Computed values

Within MACE-MPA-0 (machine-learned potential), TaW4Mo (space group Cmm2) (remark: without LO-TO splitting) is found to have a highest-frequency Γ mode without LO–TO splitting of 222 cm⁻¹.